First-principles data

| Crystal | Case | Theory | Remark | Result |
|---|---|---|---|---|
| clean (100) surface of TiN | reaction C4H3S* + H2 → thiophene + H* at a full inhibitor layer of thiophene (bound by thiophene → C4H3S* + ½ H2; 3.9 per nm²), 1.78 nm² periodic slab model | r2SCAN+rVV10 | - | atoms-in-molecules (AIM) charge of the reacting S atom at the transition state 0.12 e; atoms-in-molecules (AIM) charge of the reacting C atom at the transition state -0.50 e |
| W(110), with half a layer of O in threefold hollows (2×1) | reaction Ru(tmm)(CO)3 → C7H5O3Ru* + H* (by C-H scission, on the surface's metal atoms; Ru(tmm)(CO)3 = tricarbonyl(trimethylenemethane)ruthenium), 1.13 nm² cell | RPBE//r2SCAN+rVV10 | r2SCAN+rVV10 missed its lab check on barriers; a bond of the adsorbed molecule is much longer than in the gas; a lower, reacted state exists; a structure isn't fully relaxed; the saddle may be that of another motion | activation energy E_a referenced to the adsorbed state 0.36 eV |
| amorphous HfO2 with 6.7 OH per nm² | tetrakis(dimethylamido)hafnium adsorbed on a full inhibitor layer of (3-aminopropyl)triethoxysilane (bound by APTES + H* → SiC7H18NO2* + C2H6O; 1.7 per nm²), less one molecule per cell,, 1.19 nm² cell | ωB97M-V//r2SCAN+rVV10 | not checked against measurements; one patch of a glass that a learned potential made; the reference layer relaxed to a lower form | molecular ΔE_ads (negative for binding) -1.58 eV |
| a-SiO2 with an OH site density of 4.1 sites/nm² | trimethylgallium adsorbed on a full inhibitor layer of (dimethylamino)trimethylsilane (bound by SiMe3(NMe2) + H* → SiC3H9* + C2H7N; 2.8 per nm²), 10 Pa gas pressure, 1.45 nm² cell | transition-state theory on ωB97M-V//r2SCAN+rVV10 | not checked against measurements; one patch of a glass that a learned potential made; the slab has a lower form; with estimated vibrations | lg θ_eq for molecular adsorption at 250 °C, with no reactions considered -6.9 |